Simulation summary

formula; space group; theory; result
MnSnSb; Fmmm; DFT-r2SCAN; "imaginary part of the interband dielectric function at 0.5 eV 79; imaginary part of the interband dielectric function at 0.75 eV 69; imaginary part of the interband dielectric function at 1 eV 69; imaginary part of the interband dielectric function at 1.25 eV 55; imaginary part of the interband dielectric function at 1.5 eV 49; imaginary part of the interband dielectric function at 2 eV 30"
tetragonal In2ZnIrBa; P4/mmm; DFT-r2SCAN; "imaginary part of the interband dielectric function at 3 eV 17; imaginary part of the interband dielectric function at 5 eV 6.0"
GaTi4C3 MAX phase; -; DFT-r2SCAN; "imaginary part of the interband dielectric function at 0.5 eV 37; imaginary part of the interband dielectric function at 0.75 eV 27; imaginary part of the interband dielectric function at 1 eV 23; imaginary part of the interband dielectric function at 1.25 eV 24; imaginary part of the interband dielectric function at 1.5 eV 24; imaginary part of the interband dielectric function at 2 eV 23"
2H-niobium diselenide; -; r²SCAN+rVV10; "imaginary part of the interband dielectric function at 3 eV 11; imaginary part of the interband dielectric function at 5 eV 12"
monoclinic ordered Hf0.5Ti2.5C2; C2/m; DFT-r2SCAN; "imaginary part of the interband dielectric function at 3 eV 12; imaginary part of the interband dielectric function at 5 eV 11"
orthorhombic SnPdCa2; Amm2; DFT-r2SCAN; "imaginary part of the interband dielectric function at 0.5 eV 28; imaginary part of the interband dielectric function at 0.75 eV 14; imaginary part of the interband dielectric function at 1 eV 12; imaginary part of the interband dielectric function at 1.25 eV 14; imaginary part of the interband dielectric function at 1.5 eV 21; imaginary part of the interband dielectric function at 2 eV 11"
MgIr3; Cmmm; DFT-r2SCAN; "imaginary part of the interband dielectric function at 3 eV 11; imaginary part of the interband dielectric function at 5 eV 6.9"
rhombohedral MgSiB; R3m; DFT-r2SCAN; "imaginary part of the interband dielectric function at 3 eV 12; imaginary part of the interband dielectric function at 5 eV 15"
trigonal Ga2ZnAu2; P-3m1; DFT-r2SCAN; "imaginary part of the interband dielectric function at 0.5 eV 49; imaginary part of the interband dielectric function at 0.75 eV 39; imaginary part of the interband dielectric function at 1 eV 36; imaginary part of the interband dielectric function at 1.25 eV 33; imaginary part of the interband dielectric function at 1.5 eV 30; imaginary part of the interband dielectric function at 2 eV 31"
tetragonal Pt2RuTa; I4/mmm; DFT-r2SCAN; "imaginary part of the interband dielectric function at 3 eV 28; imaginary part of the interband dielectric function at 5 eV 11"
tetragonal ZrLaAsO; P4/nmm; DFT-r2SCAN; "imaginary part of the interband dielectric function at 0.5 eV 19; imaginary part of the interband dielectric function at 0.75 eV 3.9; imaginary part of the interband dielectric function at 1 eV 0.59; imaginary part of the interband dielectric function at 1.25 eV 0.34; imaginary part of the interband dielectric function at 1.5 eV 0.35; imaginary part of the interband dielectric function at 2 eV 3.5"
hexagonal AlAuSr; P-6m2; DFT-r2SCAN; "imaginary part of the interband dielectric function at 3 eV 2.3; imaginary part of the interband dielectric function at 5 eV 5.2"